With PET-MAD-S 1.6 (machine-learned potential), we obtain for K5RbS6 (Amm2) (-1.5% biaxial strain in the (100) plane) a volume per atom of 30.6 Å^3/atom.
With rVV10, we obtain for W3MoO8 (P-6m2, No. 187) (remark: without LO-TO splitting) a highest optical phonon frequency at Γ of 697 cm-1.